| crystal | space group | case | functional | remark | result |
|---|---|---|---|---|---|
| Sc<sub>3</sub>TiN<sub>2</sub> | P6<sub>3</sub>/mmc, No. 194 | at 6 GPa | DFT-r2SCAN | - | density of states within about 0.4 eV of the Fermi energy 0.630 states/eV per atom |
| Ta2Nb2SiP7 | P1 | - | DFT-r2SCAN | - | density of states within about 0.4 eV of the Fermi energy 0.309 states/eV per atom |
| Hf<sub>3</sub>Ti<sub>2</sub>Se<sub>9</sub>Te | P3m1, No. 156 | -4.5% uniaxial strain along [11-20], other dimensions held | OFR2 | doubtful: the average over energy may be far from the value at the Fermi level itself, and can even change the other way | density of states within about 0.4 eV of the Fermi energy 0.235 states/eV per atom |
| GaB<sub>5</sub>P<sub>6</sub> | P3m1, No. 156 | +1.5% biaxial strain in the (10-10) plane | DFT-HSE06 | - | density of states within about 0.4 eV of the Fermi energy 0.037 states/eV per atom |
| K<sub>2</sub>HfTaO<sub>6</sub> | P4/mmm, No. 123 | P4/mmm order with 33% unlike pairs | SCAN+rVV10 | - | density of states within about 0.4 eV of the Fermi energy 0.503 states/eV per atom |
| Al<sub>2</sub>B<sub>5</sub>N<sub>4</sub>Sb<sub>3</sub> | R3m, No. 160 | - | SOGGA | - | density of states within about 0.4 eV of the Fermi energy 0.224 states/eV per atom |
| Ba<sub>2</sub>CoPO<sub>6</sub> | Fm-3m, No. 225 | no spin | DFT-r2SCAN | - | density of states within about 0.4 eV of the Fermi energy 0.658 states/eV per atom |
| Ti<sub>8</sub>SnGeN<sub>4</sub>O<sub>2</sub> | Imm2, No. 44 | -1.2% biaxial strain in the (001) plane | DFT-PBEsol | - | density of states within about 0.4 eV of the Fermi energy 0.491 states/eV per atom; E<sub>strain</sub> 4.044 meV/atom; direction-averaged in-plane stress σ<sub>ip</sub> (positive for tension) -4.844 GPa |
| La<sub>4</sub>Sc<sub>4</sub>Ge<sub>4</sub>CN | Cmmm, No. 65 | +2.4% uniaxial strain along [100] | SG4 | - | density of states within about 0.4 eV of the Fermi energy 0.511 states/eV per atom |
| ZnZr<sub>3</sub>C<sub>2</sub> | P6<sub>3</sub>/mmc, No. 194 | - | DFT-r2SCAN | - | density of states within about 0.4 eV of the Fermi energy 0.490 states/eV per atom |
| Cu<sub>2</sub>WSe<sub>5</sub> | C2/m, No. 12 | - | DFT-PBEsol | - | density of states within about 0.4 eV of the Fermi energy 0.460 states/eV per atom |
| Cd3Hg3Se5Te | C2/m | - | DFT-HSE06 | - | density of states within about 0.4 eV of the Fermi energy 0.223 states/eV per atom |
| FePd<sub>2</sub>Zn | I4/mmm, No. 139 | spins up-up-down-down | DFT-PBEsol | - | density of states within about 0.4 eV of the Fermi energy 0.786 states/eV per atom; largest on-site spin moment 3.101 μ_B |
| Cd<sub>2</sub>SnHg<sub>3</sub>Te<sub>6</sub> | Cm, No. 8 | at 6 GPa | DFT-PBEsol | - | density of states within about 0.4 eV of the Fermi energy 0.331 states/eV per atom |
| CoFeY2Ge4 | C2 | - | DFT-PBEsol | - | density of states within about 0.4 eV of the Fermi energy 0.732 states/eV per atom |
| TiB12 | Fm-3m | - | DFT-PBEsol | - | density of states within about 0.4 eV of the Fermi energy 0.141 states/eV per atom; Hill-averaged shear modulus G<sub>H</sub> 181.6 GPa; VRH Young's modulus 431.9 GPa; C<sub>11</sub> 384.8 GPa; C<sub>12</sub> 155.2 GPa; C<sub>44</sub> 246.9 GPa |
| PtCoNi2Si8 | R-3m | at 6 GPa | DFT-HSE06 | - | density of states within about 0.4 eV of the Fermi energy 0.131 states/eV per atom |
| MnAl | Imma, No. 74 | no spin | optB86b-vdW | - | density of states within about 0.4 eV of the Fermi energy 1.323 states/eV per atom |
| V<sub>3</sub>Nb<sub>3</sub>Ge<sub>2</sub>Si | P-62m, No. 189 | spins ferromagnetic | OFR2 | - | density of states within about 0.4 eV of the Fermi energy 0.562 states/eV per atom; spin polarization near E<sub>F</sub> -8.90 %; largest on-site spin moment 1.232 μ_B |
| Ta3NbAl12 | Im-3m | - | rev-vdW-DF2 | - | density of states within about 0.4 eV of the Fermi energy 0.559 states/eV per atom |
| FePt<sub>2</sub> | I4<sub>1</sub>/amd, No. 141 | spins ferromagnetic | DFT-r2SCAN | - | density of states within about 0.4 eV of the Fermi energy 0.642 states/eV per atom; spin polarization near E<sub>F</sub> -37.47 %; largest on-site spin moment 3.415 μ_B |
| Hf4CoP | P4/mcc | -2.25% uniaxial strain along [001] | DFT-PBEsol | - | density of states within about 0.4 eV of the Fermi energy 0.931 states/eV per atom; uniaxial stress σ (positive in tension) -4.179 GPa |
| AgSn<sub>2</sub>Se<sub>3</sub> | C2/m, No. 12 | Immm order | SCAN+rVV10 | - | density of states within about 0.4 eV of the Fermi energy 0.305 states/eV per atom |
| WCrSi4C6 | P3m1 | +1.6% biaxial strain in the (0001) plane | DFT-r2SCAN | - | density of states within about 0.4 eV of the Fermi energy 0.186 states/eV per atom; spin polarization near E<sub>F</sub> 17.60 %; largest on-site spin moment 2.276 μ_B; E<sub>strain</sub> 8.873 meV/atom; direction-averaged in-plane stress σ<sub>ip</sub> (positive for tension) 7.972 GPa |